Calculated properties

With HSE06 on r2SCAN geometries, we obtain for a Ga atom (bonded to 5 O; to 4 O without the defect; 3.90 Å from the defect) at interstitial H (charge -1; as H on metal; nearest metals Ga at 1.7 Å, Zn at 1.8 Å, Ga at 2.9 Å, Zn at 2.9 Å and Ga at 3.2 Å) in amorphous InGaZnO4 (remark: such values missed their lab check; a learned potential made the glass; usually not the lowest form at this charge) a quadrupole coupling C_Q of ⁷¹Ga of 27.6 MHz.